Calculated properties

optB88-vdW//rev-vdW-DF2 predicts that the bond-breaking step SiH<sub>3</sub>N(CH<sub>3</sub>)<sub>2</sub>* → N(CH<sub>3</sub>)<sub>2</sub>* + SiH<sub>3</sub>* on Ni/Si-terminated NiSi(111) with a pre-adsorbed iPr-dad layer of 0.6 nm⁻² (1.54 nm² cell, iPr-dad: 1,4-diisopropyl-1,4-diazabutadiene) (remark: the same calculation in rev-vdW-DF2 missed its lab check on clean surfaces' barriers; an adsorbed state may be short-lived; the top lies below the separated reactants or products) has a transition-state energy relative to the adsorbed reactant of -0.01 eV.
DD-PBE0 on HSE06 geometries predicts that B on Si's site next to interstitial Li in α-quartz SiO2 in P3221 (charge -1, spin 1/2, about C1 symmetry, nucleus: Si with 4 O at 1.60 to 1.63 Å, 3.17 Å from the atom with the most spin) (remark: this charge is never the stable one; the isotropic part lacks core polarization) has a ²⁹Si isotropic hf coupling (A<sub>xx</sub> + A<sub>yy</sub> + A<sub>zz</sub>)/3 of -28.5 MHz and an axial component b of the ²⁹Si hyperfine tensor (A∥ = a + 2b) of -2.34 MHz.
PBEsol on r²SCAN geometries predicts that the recoil ejection of SiH2 from the surface of initially clean asymmetric-dimer Si(100)-p(2×2) with H added to a coverage of 8.5 × 10¹⁴ atoms/cm² (outward momentum normal to the surface imparted to the entire SiH<sub>2</sub> moiety, attached via 2 Si–Si bonds with its Si lying 1.28 Å beneath the topmost atom, 1.18 nm² simulation cell, 0 K) (remark: the same calculation in r2SCAN missed its lab check on differences between elements' cohesive energies) has an energy to remove a neutral SiH<sub>2</sub> fragment to infinity without any relaxation of 5.06 eV.
HSE06 on r²SCAN geometries predicts that an O atom (bonded to 1 In and 2 Ga; 3.25 Å from the defect) at an O vacancy (charge 0; the missing O was bonded to 1 In, 1 Ga and 2 Zn; nearest metals Zn at 1.6 Å, Zn at 1.7 Å, In at 2.2 Å, Ga at 2.4 Å and Zn at 2.8 Å) in amorphous indium gallium zinc oxide with an atomic ratio of In:Ga:Zn = 1:3:6 (remark: such values missed their lab check; a learned potential made the glass) has a ¹⁷O quadrupole coupling constant (C_Q) of 5.22 MHz.
harmonic transition-state theory on r²SCAN+rVV10//rev-vdW-DF2 gives the reaction MoO2Cl2* → MoOCl2* + O* on Mo(110) precovered with 7.1 CO per nm² (1.12 nm² cell) (remark: the same calculation in rev-vdW-DF2 missed its lab check on clean surfaces' barriers; may be too fast, as any rise to the separated fragments isn't counted) a log₁₀ of the reaction probability per gas-surface collision at 300 °C, without blocking by the layer of 0.0.
TASK on r²SCAN geometries predicts that ZnO (P63mc) with V on 1.39% of the Zn sites (5.9×10²⁰ cm⁻³) (periodic array of neutral dopants, at the undoped r2SCAN lattice, no spin-orbit coupling) (remark: not checked against measurements) has a mean energy of the majority-spin V d level in the conduction band above the valence band edge of 3.57 eV, a bottom of the majority-spin V d level in the conduction band, above the valence band edge of 3.33 eV, a maximum energy of the majority-spin V d-like conduction-band resonance above E<sub>VBM</sub> of 3.83 eV, an occupation of the V d level in the conduction band in the majority-spin channel of 0.0 % and a V weight of the majority-spin V d level in the conduction band of 70 %.
ωB97M-V/C-PCM//B3LYP-D4 gives neutral aqueous hydrolysis of MoO<sub>2</sub>(OH)–OMoO<sub>2</sub>OH (a cluster mimicking MoO<sub>3</sub>) at the Mo–O bond (hydrolysis pathway, in pure water, 6 extra water molecules treated explicitly) (remark: this method missed its lab check; includes the metal's uptake of water; the metal may hold too few waters; forms with a further bridge, which can be much lower, were left out) a Gibbs energy change ΔG for forming the prereaction complex from the separated reactants at 25 °C of -37.4 kJ mol⁻¹, a free energy barrier to Mo–O bond breaking measured from the isolated reactants at 25 °C of -5.7 kJ mol⁻¹ and a Gibbs free energy change from the separated reactants to the product complex at 25 °C of -14.2 kJ mol⁻¹.
a mean-field microkinetic model on optB88-vdW//rev-vdW-DF2 (worse than guessing on published processes) gives thermal ALD of ZrAl<sub>3</sub> on Al-terminated D0₂₃-ZrAl<sub>3</sub>(110) from ZrCl<sub>4</sub>, then Al(CH<sub>3</sub>)<sub>3</sub>, then H<sub>2</sub> (doses: 10 Pa for 2 s then 100 Pa for 10 s then 100 Pa for 10 s, with 5 s purges) (remark: this model missed its lab check; saturation is unsure, as dense layers rebuild the surface; no growth of ZrAl3, with solid ZrC favoured; that may be false, as this functional puts deposition too far uphill) a net per-cycle Al growth at 200 °C of -0.0091 atoms/nm² and a net per-cycle Zr growth at 200 °C of 0.00 atoms/nm².
RPBE ΔSCF on r²SCAN+rVV10 geometries gives a C atom (bonded to 3 H and C; one of 8 alike) of intact adsorbed Ta(NtBu)(NEt2)3 on bare C54-TiSi2(001) (coverage 0.64 per nm²) (remark: not checked against measurements; the thin slab distorts; the surface is metastable, as it has a lower form; partly dissociated, with a bond stretched by over 18%; at best metastable, as a reacted form is lower; a bond of the surface opens; the hole is probably overscreened in this small cell; a charge-transfer final state, so the main line may lie higher) a core-level C 1s binding-energy shift (relative to C bonded to 3 H and C in gaseous Ta(NtBu)(NEt2)3, a mean over 8 such atoms, after adding the adsorbate-free surface's work function) of -0.64 eV.
PBE0-D3(BJ) on r²SCAN+rVV10 geometries predicts that the reaction Si-CH3 + CH3OH → Si-OCH3 + CH4 of one molecule with one Si-CH3 bond in amorphous hydrogenated silicon carbide (a-SiC:H) containing 42 at.% hydrogen (Si<sub>40</sub>C<sub>44</sub>H<sub>60</sub> model) (one representative site: d(Si–C) = 1.88 Å, attacked Si neighbors 4 C, leaving C neighbors 3 H + 1 Si, ∠Si–C–X = 106°, 108°, 120° from this bond) (remark: the same calculation in r2SCAN+rVV10 missed its lab check on reaction energies; the glass is a bond-switching model) has a reaction energy ΔE (from the isolated molecule and bare glass, byproduct released as gas, negative if favorable) of -1.23 eV.
HSE06 ΔSCF on r²SCAN+rVV10 geometries gives a surface Ga atom (bonded to 5 O; 1.7 Å below the adsorbate-free surface's top heavy atom) beside reacted TaCl5 (split into Cl4Ta (on Ga and O) and Cl (on Ga)) on beta-Ga<sub>2</sub>O<sub>3</sub> (010) (clean surface) (surface concentration Γ = 0.73 nm⁻²) (remark: its lab check passed, but had no case like this; the surface is metastable, as it has a lower form; its calibration, in a metal, may not carry over; other products may be lower) a Ga 2p3/2 BE (vs. E<sub>vac</sub> of the adsorbate-free surface, one-point calibration to experiment) of 1123.66 eV.
transition-state theory with Eckart tunneling on ωB97M-V//ωB97X-D3(BJ) gives the bimolecular gas-phase exchange Ti(CH<sub>3</sub>)Cl<sub>3</sub> + BCl<sub>3</sub> → TiCl<sub>4</sub> + BCl<sub>2</sub>CH<sub>3</sub> (remark: not checked against measurements) a log10(k<sub>∞</sub>/cm³ molecule⁻¹ s⁻¹) at 100 °C of -26.7, a log10(k<sub>∞</sub>/cm³ molecule⁻¹ s⁻¹) at 200 °C of -24.3, a log10(k<sub>∞</sub>/cm³ molecule⁻¹ s⁻¹) at 300 °C of -22.8 and a log10(k<sub>∞</sub>/cm³ molecule⁻¹ s⁻¹) at 400 °C of -21.6.
binary-encounter-Bethe (BEB) theory on G0W0 levels//ωB97X-D3(BJ) predicts that gaseous AsOCl3 (name: trichlorooxoarsenic) (remark: not checked against measurements) has a Maxwellian-averaged ionization rate coefficient at an electron temperature of 2 eV of 1.7e-16 m³/s, a Maxwellian-averaged ionization rate coefficient at an electron temperature of 3 eV of 1.9e-15 m³/s, a Maxwellian-averaged ionization rate coefficient at an electron temperature of 5 eV of 1.5e-14 m³/s and a Maxwellian-averaged ionization rate coefficient at an electron temperature of 10 eV of 9.1e-14 m³/s.
r²SCAN+rVV10 predicts that the reaction B-O + CH3OH → B-OCH3 + H-O of one molecule with one B-O bond in borophosphosilicate glass (BPSG) with 3 B and 2 P atoms per 14 Si atoms (Si<sub>28</sub>B<sub>6</sub>P<sub>4</sub>O<sub>75</sub> cell) (B–O scission at a site chosen as representative, 1.36 Å bond, target B bound to 3 O, leaving-group O shared by 1 B and 1 Si with a bridging angle of 124°) (remark: barely checked against measurements; the glass is a bond-switching model; probably about 0.2 eV too low, to judge by coupled cluster on molecules) has a reaction barrier measured from the free molecule and the empty glass of 1.23 eV and an E<sub>TS</sub> − E(lowest state of the molecule beside the bond) of 1.90 eV.
r²SCAN+rVV10 gives a C atom (in C6H17HfN2O; bonded to 3 H and C; one of 2 alike) of the adsorbed product of the step O-Hf(NEtMe)3* + H2O → O-Hf(NEtMe)2(OH)* + HNEtMe (earlier: Hf(NEtMe)4 binds at O-H and loses NEtMe as HNEtMe) on amorphous HfO<sub>2</sub> with 6.7 OH groups/nm² (surface concentration Γ = 0.84 nm⁻²) (remark: one small patch, and a learned potential made the glass; the product may have lower forms) a d(C–H) of 1.09 Å, a r(C-C) of 1.53 Å and a height above the topmost non-hydrogen atom of the adsorbate-free surface of 2.8 Å.
PBE0-D3(BJ)//ωB97X-D3(BJ) predicts that cleavage of the BCl(NiPr<sub>2</sub>)–Cl bond in gas-phase BCl<sub>2</sub>(NiPr<sub>2</sub>) (remark: not checked against measurements) has a bond dissociation energy (BDE) at 0 K of 4.96 eV.
DFT (PBEsol) predicts that aluminum and tantalum co-doped HfO<sub>2</sub>, antipolar orthorhombic phase (Pbca), at 6.25% and 6.25% of cation sites, respectively (on a (001) polar-phase template at +2% epitaxial strain, in its own energetically favored orientation, one Hf<sub>28</sub>Al<sub>2</sub>Ta<sub>2</sub>O<sub>64</sub> quasirandom configuration) (remark: not checked against measurements) has a minimum pseudocubic lattice parameter of 4.880 Å, an intermediate axis length of the pseudocubic unit cell of 5.080 Å and a largest pseudocubic lattice parameter of 5.334 Å.
r2SCAN meta-GGA predicts that an O atom (bonded to 4 In at 2.12 to 2.30 Å) in amorphous indium-zinc oxide (5:1 In:Zn) (pristine, quenched model 7) (remark: such values missed their lab check; a learned potential made the glass) has a ¹⁷O quadrupole coupling constant (C_Q) of -2.29 MHz and an EFG asymmetry parameter η of 0.60.
r2SCAN meta-GGA predicts that the 18 non-hydroxyl O atoms (those within 4 Å of the defect) at an O vacancy holding two H (charge +2; as one H on metal and a hydroxyl; the missing O was bonded to 2 In and 2 Zn; nearest metals Zn at 1.9 Å, In at 2.1 Å, Zn at 2.6 Å, In at 3.0 Å and In at 3.6 Å) in amorphous indium-zinc oxide (1:1 In:Zn) (remark: not checked against measurements; a learned potential made the glass; without the cell's charged background, about 0.2 eV higher per unit of positive charge) has a mean initial-state O 1s core-level shift (CLS) in binding energy vs. the same atoms without the defect of -0.01 eV.
r2SCAN meta-GGA gives Al on Si's site next to C on Si's site in 3C-SiC in F-43m (3C polytype, charge -1, Cs symmetry, local vibrational mode: the 4th highest of 4, mostly of atoms other than the defect's C, in a phonon gap) a fractional contribution to the mode's kinetic energy from one C neighbor 1.70 Å from the defect C (top contributor of 2 such neighbors) of 0.34, a mode localisation by kinetic energy fraction on the more weakly participating of 2 C neighbours 1.70 Å from the defect's C of 0.31 and a mode kinetic energy fraction on the defect C of 0.10.
harmonic transition-state theory on rev-vdW-DF2 gives the step HCOOH* → HCOO* + H* on hfac-precovered Ru(0001) (1.3 hfac/nm²) (1.59 nm² cell, hfac: hexafluoroacetylacetonate) (remark: this method missed its lab check on clean surfaces' barriers; an adsorbed state may be short-lived) a log10 of the forward rate coefficient in s⁻¹ at 200 °C of 9.4, a log10 of the forward rate coefficient in s⁻¹ at 300 °C of 10.1 and a log10 of the forward rate coefficient in s⁻¹ at 400 °C of 10.6.
r2SCAN meta-GGA gives an additional C atom in a-W<sub>36</sub>Si<sub>14</sub>N<sub>50</sub> (averaged over cells) (remark: not checked against measurements; a cell of the glass isn't fully settled; the settled glass's own saddles weren't calculated, which makes the barrier unsure; a most stable site has a host atom moved to another place, and a lower one may have been missed; the glass itself settled at a site, which makes this unsure; the glass itself settled at a saddle, which makes this unsure; leaves out a cell with no converged saddle; a learned potential made the glass) a zero-point energy correction to the activation energy for diffusion of -0.02 eV.
LAK on r²SCAN geometries gives an O atom (bonded to 2 In and 1 Ga; 3.42 Å from the defect) at an O vacancy (charge +2; the missing O was bonded to 3 In and 1 Ga; nearest metals In at 2.0 Å, In at 2.2 Å, Ga at 2.4 Å, In at 2.8 Å and Zn at 3.6 Å) in amorphous InGaZnO4 of low density (4.75 g/cm³) (remark: such values missed their lab check; a learned potential made the glass; includes a lasting rearrangement of the glass) a ¹⁷O quadrupole coupling constant (C_Q) of 4.59 MHz.
ωB97X-D3(BJ) gives the gas-phase oxygen transfer Rh(MeCp) + N2O → RhO(MeCp) + N2 a ΔS<sub>r</sub>(T = 298 K, P = 1 bar) of -12.2 J/(mol K) and a ΔZPVE from reactants to products of -2.8 kJ mol⁻¹.
PBE0-D3(BJ) on a saddle from the learned potential OrbMol-v2 predicts that the gas-phase silylation reaction RuCl4 + SiH2Cl2 → Ru(SiHCl2)Cl3 + HCl (remark: not checked against measurements; DFT didn't confirm this saddle; a ground state's spin is unsure) has an E(TS) − E(separated reactants), triplet path of 0.3 kJ mol⁻¹.
PBEsol on r²SCAN+rVV10 geometries predicts that perovskite LaLuO3 ((110) film at -2% biaxial strain, space group Pnma, pseudocubic axes a ≤ b) (remark: not checked against measurements) has an average a-axis dynamical effective charge of oxygen of -2.72 e, a mean oxygen dynamical effective charge along the b axis of -2.72 e and a Born effective charge along c averaged over all O ions of -2.54 e.
HSE06 ΔSCF on r²SCAN+rVV10 geometries predicts that a surface Mg atom (bonded to 5 O, and to N of the adsorbate; 0.1 Å above the adsorbate-free surface's top heavy atom; one of 2 alike) beside intact adsorbed SiH2(NEt2)2 on clean MgO(100) surface (surface concentration Γ = 0.57 nm⁻²) (remark: its lab check passed, but had no case like this; its calibration, in a metal, may not carry over) has a Mg 2p3/2 BE (vs. E<sub>vac</sub> of the adsorbate-free surface, one-point calibration to experiment) of 53.76 eV.
RPBE on r²SCAN geometries predicts that Fe impurity in iridium monosilicide in Pnma, No. 62 (chemical-potential range limited by precipitation of the pure elements or by vacancies forming spontaneously, without other compounds as competing phases) (remark: the same calculation in r2SCAN missed its lab check; this route is in doubt) has an equilibrium activation energy Q for diffusion via Ir vacancies in the Ir-rich limit, measured from its lowest-energy site of 4.22 eV and an equilibrium activation energy Q for diffusion via Ir vacancies in the Si-rich limit, measured from its lowest-energy site of 2.89 eV.
PBEsol with a finer k-mesh on r²SCAN+rVV10 geometries predicts that (001)-oriented polar orthorhombic ZrO<sub>2</sub> (space group Pca2_1) between short-circuited (110)-oriented tungsten electrodes (8 cation planes thick, bcc W strained to fit the film, abrupt single-domain model, polarization counted from cubic fluorite, with 1/2 F added for each outermost cation at its top interface, at the top electrode) (remark: the same calculation in r2SCAN+rVV10 missed its lab check; includes any change in the interface's bonding) has a change in the interfacial barrier E<sub>C</sub> − E<sub>F</sub> on ferroelectric switching (P away from minus toward the electrode) of -0.42 eV.
HSE06 hybrid DFT predicts that Co on Hf's site in HfSiO4 in I41/amd (net spin 4 μB at charge -1 and 3 μB at charge -2) (remark: a real capture probably passes through an excited state; such barriers missed their lab check, and real ones can be far lower) has a nonradiative hole capture barrier in the Marcus approximation, charge state -2 before capture of 0.61 eV.
PBEsol on r²SCAN geometries predicts that N on O's site (1.3 Å outside the electrode's outer plane; nearest its centre are N at 0.0 Å, W at 2.0 Å and W at 2.1 Å) in a stack of W(110)/a-HfO<sub>2</sub>/W(110) stack with 6.2 extra O atoms per nm² (remark: atoms' shifts narrowly missed their lab check; one small model of the interface; the stack has a lower, rebuilt form) has a defect-induced initial-state W 4f core-level shift for one atom 2.0 Å from the defect center of -0.05 eV, a defect-induced initial-state W 4f core-level shift for one atom 2.1 Å from the defect center of -0.05 eV, a defect-induced initial-state Hf 4f core-level shift for one atom 2.1 Å from the defect center of -0.13 eV, a defect-induced initial-state W 4f core-level shift for one atom 2.2 Å from the defect center of 0.18 eV, a defect-induced initial-state O 1s core-level shift for one atom 2.5 Å from the defect center of 0.07 eV and an average initial-state O 1s BE shift due to the defect for 2 atoms 2.7 Å from its center of 0.06 eV.
r2SCAN meta-GGA predicts that an O atom (bonded to 1 Ga and 2 Zn at 1.81 to 1.95 Å) in amorphous indium gallium zinc oxide with an atomic ratio of In:Ga:Zn = 1:1:4 (pristine, quenched model 5) (remark: such values missed their lab check; a learned potential made the glass) has a ¹⁷O quadrupole coupling constant (C_Q) of -4.33 MHz and an EFG asymmetry parameter η of 0.74.